First-principles data

Crystal, Space group, System, Method, Remark, Result
trimethylsilylated amorphous SiO2 (2.1 OSiMe3 and 2.1 OH per nm²), -, "one impact of a neutral 50 eV Ar atom, normal incidence, aimed 0.1 Å from the highest Si atom, on a line passing 1.55 Å from H 1.8 Å above the top and 1.67 Å from H 1.9 Å above the top, slab at 0 K, at the moment of greatest force on the projectile", r2SCAN molecular dynamics, "one trajectory, not a mean; a learned potential made the glass", projectile force F_proj 79.6 eV/Å; distance between the projectile and the nearest Si atom 1.37 angstrom; projectile depth coordinate measured from the host's highest atom (positive into the solid) -1.19 angstrom
Mo3Si, Pm-3n, He trapped at a vacancy of Mo, RPBE on rescaled r2SCAN geometries, not checked against measurements, log10 of the vacancy concentration per host atom required to trap 50% of the He at 100 °C -54.6; log10 of the vacancy concentration per host atom required to trap 50% of the He at 400 °C -30.3; log10 of the vacancy concentration per host atom required to trap 50% of the He at 800 °C -19.0
the reaction IrF6* → IrF5* + F* on Si-terminated IrSi(011) (axes b < a < c) precovered with 7.6 I per nm², -, 1.57 nm² cell, rev-vdW-DF2, "this method missed its lab check on clean surfaces' barriers; the layer rearranges into a higher form than its reference, and a lower one may exist; any barrier to entering the layer is left out", "E_a,app (from the gas-phase reactant) -2.22 eV"
reaction Ru(Me-amd)2(CO)2* → Ru(CH3NC(CH3)NCH2)(Me-amd)(CO)2* + H* on Ru(0001) precovered with 5.7 NH per nm², -, "1.59 nm² cell, Me-amd: N,N'-dimethylacetamidinate", RPBE//rev-vdW-DF2, "the reactant is unbound in this method, so this means little", E_a from the adsorbed reactant 0.53 eV
clean InAs(110) surface, -, "In atom (in C2H6In; bonded to 2 C, and to As of the surface) of the adsorbed product of the step InMe3 → InMe2* + Me*, areal coverage of 0.64 per square nanometer", HSE06 ΔSCF on r2SCAN+rVV10 geometries, not checked against measurements; the product may have lower forms, ΔBE(In 3d5/2) vs. In bonded to 3 C in InMe3(g) -0.89 eV
HZO (HfZrO4), P-1, "point defect W_i, chemically ordered alloy", DFT-r2SCAN, the spin is unsure; a lower state may be missing, number of unpaired electrons (q = -2) 0.0
Ge_Ga defect near the interface between amorphous Al2O3 and the amorphous InGaZnO4 beneath it, -, "0.2 Å into the amorphous InGaZnO4 from interface 2, at a site bonded to 5 O, Fermi level at the VBM of amorphous InGaZnO4, against Ge and α-Ga", DFT-HSE06, one site in one model; a hybrid's energy for a metal is a doubtful reference; not checked against measurements, defect formation energy in charge state +1 -1.80 eV
fluorinated anatase TiO2(101) surface with terminal and bridging F densities of 5.2 and 5.2 nm⁻², -, "etch step *TiF + *O + HF(g) + HF(g) → *TiF-F + *O-H + HF(g), where F is shared with Ti (HF splitting its H-F bond over TiF and O, with a second HF as the proton's relay), at a site with one Ti that starts bonded to O at 1.86, O at 1.93, O at 1.93, O at 1.96, O at 2.00 and F at 1.98 Å, 1.16 nm² cell", r2SCAN+rVV10, not checked against measurements; an adsorbed atom ends beneath the surface, "reaction energy E_rxn (separated reactants to separated products, best of the sites sampled) 0.28 eV"
non-crystalline In–Ga–Zn oxide with [In]:[Ga]:[Zn] = 3:2:1, -, "In atom (bonded to 5 O and 1 H; to 5 O without the defect; 2.15 Å from the defect) at an O vacancy holding one H (charge -1; as H on metal; the missing O was bonded to 1 In and 2 Ga; nearest metals Ga at 1.8 Å, In at 2.4 Å, Ga at 2.8 Å, In at 3.4 Å and Ga at 3.5 Å)", DFT-r2SCAN, "such values missed their lab check, which had only other elements; a learned potential made the glass; it may ionize in a larger cell; metals trap two of the electrons, and in HSE06 such forms are almost never as stable as charge +1", ¹¹⁵In NMR quadrupolar coupling parameter C_Q 229 MHz; electric-field-gradient (EFG) asymmetry η 0.41
P2O5-SiO2 glass with an atomic ratio Si:P of 8:1 (model composition Si32P4O74), -, "reaction P=O + HCl → P(Cl)-OH of one molecule with one P=O bond, one typical site, bond length 1.45 Å, first shell of attacked P: O at 1.45, 1.57, 1.58, 1.58 Å, first shell of double-bonded O: 1 P", r2SCAN on r2SCAN+rVV10 geometries, not checked against measurements; the glass is a bond-switching model, ΔE(free molecule + empty glass → pre-reaction complex) 0.09 eV
adsorbed H atom on Si-terminated tetragonal WSi2(112) in the presence of preadsorbed I (6.4 atoms nm⁻²), -, in-plane cell area 1.24 nm², r2SCAN+rVV10//rev-vdW-DF2, the same calculation in rev-vdW-DF2 missed its lab check on clean surfaces; the surface itself rearranges, H2(g)-referenced formation energy -0.31 eV; change in adsorption energy relative to the clean surface (positive = weaker binding) 0.38 eV
α-AlF3(01-12) at its sixfold-coordinated site, -, "ligand transfer F* + BBr3 → Br* + BFBr2, which hands Br to a top Al atom (originally bonded to 6 F), surface area of 1.92 nm² per cell", HSE06-D3(BJ)//r2SCAN+rVV10, r2SCAN+rVV10 missed its lab check on barriers, activation barrier relative to the adsorbed state 0.61 eV; transition-state energy relative to the separated reactants -0.48 eV; transition-state energy relative to the adsorbed products 0.88 eV
gas-phase ligand exchange Ni(Me-amd)2 + AlH3 → NiH(Me-amd) + AlH2(Me-amd), -, "Me-amd: N,N'-dimethylacetamidinate", ωB97M-V//ωB97X-D3(BJ), -, Eckart-barrier tunnelling transmission coefficient at 100 °C for the highest saddle point along the triplet reaction path 1; Eckart-barrier tunnelling transmission coefficient at 200 °C for the highest saddle point along the triplet reaction path 1; Eckart-barrier tunnelling transmission coefficient at 300 °C for the highest saddle point along the triplet reaction path 1; Eckart-barrier tunnelling transmission coefficient at 400 °C for the highest saddle point along the triplet reaction path 1
reaction Al(C2H5)2(dmap)* → Al(C2H5)(dmap)* + C2H5* on Al-terminated Ni2Al3(10-11), -, dmap: 1-dimethylamino-2-propoxide, RPBE//rev-vdW-DF2, this method puts whole depositions too far uphill, energy of reaction with all species adsorbed separately -0.89 eV
cubic gallium phosphide, -, "nearest-neighbor Cd_Ga–V_P pair, charge 0, atom: Cd with 3 P at 2.65 to 2.66 Å and 3 Ga at 3.12 to 3.28 Å, part of the defect", DFT-r2SCAN, -, ground-state q_Bader(Cd) 0.37 e
dual cation-doped m-HfO2 (P21/c) with La on 3.12% and Y on 3.12% of cation sites and charge-compensating vacancies on 1.56% of O sites, -, "fully relaxed Hf30LaYO63 supercell, one special quasi-random structure", r2SCAN+rVV10, -, calculated density 9.855 g/cm3; effective polar vibrational mode frequency 335 cm-1
germanium-I, -, "nearest-neighbor C_Ge–S_Ge pair, at the measured lattice, charge +1, spin 1/2, about C3v symmetry, nucleus: Ge with 4 Ge at 2.44 to 2.46 Å, 3.52 Å from the atom with the most spin, mean of 3 alike", DD-PBE0 on HSE06 geometries, -, Voronoi spin population of the atom 0.036 electrons
sapphire (alumina), -, "nearest-neighbor Cl_O–La_Al pair, charge 0, spin 1/2, about C1 symmetry, nucleus: Cl with 3 Al at 2.13 to 2.25 Å and 1 La at 2.61 Å, part of the defect, 2.61 Å from the atom with the most spin", DD-PBE0 on HSE06 geometries, "this charge is never the stable one; the sign means little, as η is near 1", ³⁵Cl quadrupole coupling constant 16.4 MHz
amorphous In-Ga-Zn oxide (In:Ga:Zn = 1:1:4), -, "Zn atom (bonded to 4 O; 2.45 Å from the defect) at an O vacancy with one H 2.1 Å away (charge -1; as H on metal; the missing O was bonded to 1 Ga and 2 Zn; the metals nearest to the vacant site are Ga at 1.5 Å, Zn at 1.6 Å, Zn at 1.9 Å, Ga at 3.3 Å and Zn at 3.4 Å)", HSE06 on r2SCAN geometries, "such values missed their lab check; a learned potential made the glass; it may ionize in a larger cell; metals trap two of the electrons, and in HSE06 such forms are almost never as stable as charge +1", nuclear quadrupole coupling constant C_Q of ⁶⁷Zn -24.3 MHz
non-crystalline In–Ga–Zn oxide with [In]:[Ga]:[Zn] = 1:4:1, -, "O atom (bonded to 2 In, 1 Ga and 1 Zn; 3.52 Å from the defect) at an O vacancy (charge +2; the missing O was bonded to 3 Ga; nearest metals Ga at 2.4 Å, Ga at 2.8 Å, Ga at 2.9 Å, Ga at 3.2 Å and Ga at 3.3 Å)", HSE06 on r2SCAN geometries, such values missed their lab check; a learned potential made the glass; includes a lasting rearrangement of the glass, ¹⁷O quadrupolar coupling constant C_Q 2.72 MHz
Ga_Hf defect near the interface between amorphous HfO2 and the amorphous InGa3Zn2O8 beneath it, -, "layer: amorphous HfO2, distance from interface 1: 6.1 Å, bonded atoms: 7 O", DFT-HSE06, one site in one model, "net spin magnetic moment in charge state +2 1 μ_B; shortest bond length of the Ga atom, to O, charge state +2 1.884 angstrom; IAO-based partial atomic charge on Ga at total charge +2 1.08 e; Hirshfeld spin moment of the O atom carrying the most spin, charge state +2 0.63 μ_B"
amorphous HfO2 with a surface OH density of 6.7 nm⁻², -, "C atom (in C12H33HfN4; bonded to 2 H, N and C; C-N 1.48 Å, C-C 1.51 Å) of reacted Hf(NEtMe)4 (turned into C12H33HfN4 (with H from the slab, on O)), areal coverage of 0.42 per square nanometer", r2SCAN ΔSCF on r2SCAN+rVV10 geometries, "not checked against measurements; one small patch, and a learned potential made the glass; other products may be lower", "C 1s binding energy shift relative to C bonded to 2 H, N and C in gas-phase Hf(NEtMe)4 -0.41 eV; C 1s ΔBE (initial state) relative to C bonded to N, C and 2 H in gaseous tetrakis(ethylmethylamino)hafnium 0.26 eV; final-state (screening) contribution to the C 1s core-level shift relative to C bonded to 2 H, N and C in gaseous Hf(NEtMe)4 -0.67 eV"
Pca2₁ Hf0.75Zr0.25O2 with 6.25% Ti on the cation sites, -, "unstressed, one Hf23Zr7Ti2O64 special quasi-random structure, single-domain, long axis labelled 1, positive 3 along the polarization relative to the fluorite parent phase", DFT-PBEsol, not checked against measurements, "d33 piezoelectric coefficient -2.2 pm/V; d31 piezoelectric coefficient -4.5 pm/V; d32 piezoelectric coefficient -2.3 pm/V; d15 piezoelectric coefficient -4.7 pm/V; d24 piezoelectric coefficient 8.4 pm/V; d33,f of a substrate-clamped film along the c axis -4.14 pm/V"
V_Si defect in the near-interface region of SiO2-on-Si0.75Ge0.25(110) with Si0.75Ge0.25 pseudomorphically strained to Si, -, "depth in Si0.75Ge0.25 = 4.7 Å relative to interface 1, first-shell neighbours 1×Ge, 3×Si", HISS, one site in one model; the same calculation in HSE06 missed its lab check, (0/-1) charge transition level above the VBM of Si0.75Ge0.25 0.85 eV